Simulation summary

hydroxylated (-111) surface of monoclinic HfO2 with 2.3 terminal and 2.3 bridging OH groups per nm², Br atom (in Br2HHfO; bonded to Hf, and to Hf of the surface) of the adsorbed product of the step O-HfBr3* + H2O → O-HfBr2(OH)* + HBr (earlier: HfBr4 binds at O-H and loses Br as HBr), adsorbate coverage of 0.76 per nm² by r2SCAN+rVV10 (remark: the product may have lower forms) → length of the Br–Hf bond 2.81 angstrom, length of the Br-Hf bond to the substrate 2.92 angstrom, vertical offset Δz from the highest non-H atom of the pre-adsorption surface 1.1 angstrom